First-principles data

| compound | space group | system | functional | result | experimental value |
|---|---|---|---|---|---|
| Mn | Fm3̄m, No. 225 | - | PW91 | density of electronic states g(E) within roughly 0.2 eV on either side of the Fermi level 1.450 states/eV per atom; avg. Fermi velocity vF 4.124 10⁵ m/s | - |
| LaMnO₃ | Pm3̄m, No. 221 | P = 12 GPa | DFT (r2SCAN) | density of electronic states g(E) within roughly 0.2 eV on either side of the Fermi level 0.134 states/eV per atom; degree of spin polarisation around EF 39.17 %; largest single-site spin moment (m_max) 3.659 Bohr magnetons | LaMnO3 (orthorhombic, Pnma) at ambient pressure: ordered moment = 3.7 μB (for Mn, 4.2 K) |
| MnRhNiSn | F-43m | +1% biaxial strain in the (111) plane | DFT-PBEsol | density of electronic states g(E) within roughly 0.2 eV on either side of the Fermi level 0.748 states/eV per atom; avg. Fermi velocity vF 4.035 10⁵ m/s; degree of spin polarisation around EF -31.61 %; largest single-site spin moment (m_max) 3.508 Bohr magnetons; strain energy 2.764 meV per atom; mean in-plane stress σ∥ (positive = tensile) 3.143 GPa | - |
| AlB2-type CaGa₂ | P6/mmm, No. 191 | - | DFT-PBE | density of electronic states g(E) within roughly 0.2 eV on either side of the Fermi level 0.484 states/eV per atom; avg. Fermi velocity vF 5.673 10⁵ m/s | - |